DFT results

compound  space group  case  theory  remark  result
ScInGaAlO6  Cm  -  LDA  -  cell volume per atom 11 Å^3/atom
(1 0 0) tetragonal ZrO2 surface  -  3.6 Å slab  PBEsol  -  IP 6.2 eV
WMo2VS8  Pmm2  -  GFN1-xTB (tight binding)  doubtful: it relaxed to a cell whose proportions differ from the given one's by over 8%  B0 51 GPa
(10-10) MoIr surface  R-3m  3.9 Å slab  r2SCAN+rVV10  -  density of electronic states g(E) within roughly 0.2 eV on either side of the Fermi level 0.959 states/eV per atom